Crystal  Symmetry  Case  Functional  Calculated lowest direct bandgap [eV]  experiment
Sr₂SnTiO₆  No. 25  -  LDA+U  2.930  -
corundum-type gallium oxide  -  at 1.5 GPa  HSE06@PBE  4.747  Ga2O3 (α (corundum), R-3c) at ambient pressure: smallest direct gap = 5.3 eV